First-principles data

Q: What does DFT (r2SCAN) give for tetragonal Cr2LuSi2 (I4/mmm, tetragonal)?
A: The theoretical energy band gap is 0.00 eV.